{"compound": "KSn2SbSe6", "space_group": "P-31m, #162", "system": "temperature: 600, bands: hse06, doping: 21", "method": "Boltzmann transport at a constant relaxation time (r²SCAN's bands fitted to HSE06's, with spin-orbit coupling)", "S (p-type, 10²¹ cm⁻³, 600 K, constant τ) [μV K⁻¹]": 96, "hole conductivity effective mass at p = 10²¹ cm⁻³ and 600 K [m₀]": 1.14, "p-type Fermi surface complexity factor Nv*K* (10²¹ cm⁻³, 600 K)": 1.8, "(S²σ)_max for hole doping (CRTA, τ = 10 fs, T = 600 K) [μW/(cm K²)]": 33.1, "(S²σ)_max for hole doping along the highest-PF axis (CRTA, τ = 10 fs, T = 600 K) [μW/(cm K²)]": 49.3, "peak σS² along the most favourable axis relative to σS² along the least favourable axis at equal p-type doping (600 K)": 34.3}
{"compound": "Ba2AuP", "space_group": "I4_1/amd, #141", "method": "r²SCAN+rVV10", "calculated density [g/cm3]": 5.80, "formation energy ΔEcp relative to the most competing phases [meV per atom]": 121, "cohesion energy [eV/atom]": 3.91}
{"compound": "sodium aurate", "space_group": "Cmcm, #63", "method": "DFT-r2SCAN", "average volume per atom [Å³ per atom]": 13.3}
{"compound": "Zr2RhPtCuSn2", "space_group": "R3m, #160", "method": "r²SCAN+rVV10", "magnetic moment [μB/atom]": 0.00}
{"compound": "PbBi2MgTi2O9", "space_group": "P1", "method": "HSEsol", "magnetic moment [μB/atom]": 0.00}
{"compound": "Be3CoS4", "space_group": "Pmn2_1, #31", "method": "DFT-HSE06", "calculated band-gap energy [eV]": 3.42}
{"compound": "HgPo", "space_group": "Fm-3m", "method": "r²SCAN+rVV10", "shear modulus μ [GPa]": 17, "Young's modulus of elasticity [GPa]": 46}
{"compound": "Ba2CaZn2As2F4", "space_group": "I4/mmm, #139", "method": "DFT-r2SCAN", "magnetic moment [μB/atom]": 0.00}
{"compound": "Li3CaY12O12N4", "space_group": "Im-3m", "method": "DFT-r2SCAN", "bulk elastic modulus [GPa]": 154}
{"compound": "niobium oxynitride", "space_group": "Pca2_1, #29", "system": "(0 1 0) face", "method": "r²SCAN+rVV10", "surface energy σ [J/m^2]": 1.71}
{"compound": "trirutile Ta2VO6", "method": "r²SCAN+U", "min ω_opt(Γ) [1/cm]": 42}
{"compound": "AgCuMgAlSe4", "space_group": "I-4", "system": "wavelength: 1064, thickness: 10", "method": "r²SCAN+rVV10", "polarization contrast in reflectance at 1064 nm [points]": 41}